First-principles data

PBEsol run on Ta2VFe3 in R-3m finished: elastic modulus C11 = 413.5 GPa, elastic modulus C12 = 169.8 GPa, elastic modulus C13 = 165.2 GPa, elastic modulus C33 = 333.3 GPa, elastic modulus C44 = 80.03 GPa, Poisson's ratio (Voigt–Reuss–Hill average) = 0.320
r2SCAN+rVV10 run on VTe2 in P-3m1 (remark: doubtful: the cell is unstable against strain in DFT) finished: elastic modulus C11 = 21.93 GPa, elastic modulus C12 = 87.60 GPa, elastic modulus C13 = 24.33 GPa, elastic modulus C33 = 33.29 GPa, elastic modulus C44 = 24.26 GPa
PET-OMAD-S (machine-learned potential) run on HfZrSn2As2 in P4mm finished: elastic modulus C11 = 102.0 GPa, elastic modulus C12 = 173.0 GPa, elastic modulus C13 = 67.90 GPa, elastic modulus C33 = 163.7 GPa, elastic modulus C44 = 41.29 GPa
PBEsol run on BeNa2F4 in I-42m (remark: doubtful: the cell is unstable against strain in DFT) finished: elastic modulus C11 = 92.97 GPa, elastic modulus C12 = 18.90 GPa, elastic modulus C13 = -3.66 GPa, elastic modulus C33 = 22.42 GPa, elastic modulus C44 = -10.28 GPa